Computed values

When vanadium at the W position (next to 6 S) in W2S3Se (space group No. 156) (+1% (0001) epitaxial strain, dopant fraction 1/8) is calculated with MACE-MPA-0+D3(BJ) (machine-learned potential), the substitution energy is 0.06 eV. We ran r2SCAN+SOC on Cl at the C position (next to 6 Ti) in TiVRuC (space group No. 164) (substitution level 1/8) (remark: doubtful: it includes the strain energy of another functional's geometry) and found that its substitution energy is 2.01 eV. When In at the Si position in trigonal kalsilite (KAlSiO4) (substitution level 1/6) is calculated with MACE-MPA-0 (machine-learned potential), the substitution energy is 6.74 eV. We ran r2SCAN on O at the H position in Li4RhH4 (space group No. 87) (substitution level 1/16) (remark: doubtful: it includes the strain energy of another functional's geometry) and found that its substitution energy is -3.80 eV. When Sn at the Sb position in a sheet of ScSbSeTe2 (substitution level 1/7) is calculated with PET-OMat-S (machine-learned potential), the substitution energy is -0.66 eV. We ran PBE on Fe at the Hf position in BaHfO2S (space group No. 99) (substitution level 1/8) (remark: doubtful: it includes the strain energy of another functional's geometry) and found that its substitution energy is 7.70 eV. We ran LDA on In at the Al position in Ti3Al (trititanium aluminide) (space group No. 194) (substitution level 1/6) and found that its substitution energy is 0.41 eV. When In at the Al position in Al2SbAs (space group No. 115) (substitution level 1/16) is calculated with PBE+D3 (remark: doubtful: it includes the strain energy of another functional's geometry), the substitution energy is 0.30 eV. When O at the N position (site 3 of 4) in Ta5NbN6 (space group No. 25) (substitution level 1/12) is calculated with PBEsol, the substitution energy is -0.42 eV. When Zn at the Al position (site 1 of 3) in InGa2Al3N6 (space group No. 156) (substitution level 1/9) is calculated with PBEsol, the substitution energy is 4.15 eV. We ran MACE-MPA-0 (machine-learned potential) on I at the Se position in Cd2Hg2SeTe3 (space group No. 156) (substitution level 1/4) and found that its substitution energy is -0.17 eV. We ran PET-OMAD-S (machine-learned potential) on Al at the Ge position in GeBiSbTe4 (space group No. 160) (substitution level 1/4) (remark: doubtful: it includes the strain energy of another functional's geometry) and found that its substitution energy is -0.34 eV. We ran PBE on Al at the Si position (site 1 of 5) in Si5GeN8 (space group No. 6) (substitution level 1/10) and found that its substitution energy is 1.33 eV. When Cl at the S position (site 1 of 3) in Bi4S3Te3 (space group No. 8) (substitution level 1/9) is calculated with PBE+D3 (remark: doubtful: it includes the strain energy of another functional's geometry), the substitution energy is -0.27 eV. When Si at the Al position (site 2 of 3) in Ni2Al5 (space group No. 166) (substitution level 1/20) is calculated with PBEsol, the substitution energy is 0.12 eV. We ran PBE+D3(BJ) on P substituting for S (site 1 of 2) in WSeS (space group C2/m) (1 in 8) and found that its substitution energy is 1.76 eV. We ran PBEsol+D3 on P at the Te position (site 3 of 3) in Mg2Zn2SeTe3 (space group No. 6) (+2% biaxial strain in the (001) plane ({0001} of the parent hexagonal lattice), 1 in 12 substituted) (remark: doubtful: it includes the strain energy of another functional's geometry) and found that its substitution energy is 1.64 eV. When Bi at the Pb position in tetragonal lead titanate (substitution level 1/6) is calculated with PBE (remark: doubtful: it includes the strain energy of another functional's geometry), the substitution energy is 1.62 eV. When S substituting for Cl in Na3OCl (space group Pm-3m) (1 in 8) is calculated with PBE+D3 (remark: doubtful: it includes the strain energy of another functional's geometry), the substitution energy is 2.50 eV. We ran MACE-MPA-0 (machine-learned potential) on Al at the Ge position in GeSi2N4 (space group No. 122) (substitution level 1/4) and found that its substitution energy is -1.92 eV. When Hg substituting for In in zinc-blende InP (space group F-43m) (1 in 16) is calculated with MACE-MPA-0+D3(BJ) (machine-learned potential), the substitution energy is 0.77 eV. We ran PBEsol on S at the N position (next to 1 In and 3 Sc) in ScInN2 (space group No. 31) (substitution level 1/16) and found that its substitution energy is 0.52 eV. We ran PET-OMAD-S (machine-learned potential) on N at the C position (next to 1 Nb and 3 Si) in NbSiC2 (space group No. 186) (substitution level 1/16) and found that its substitution energy is -1.58 eV. When Ir at the Ru position in TaRuSb (space group No. 216) (substitution level 1/8) is calculated with PBE (remark: doubtful), the substitution energy is 0.30 eV.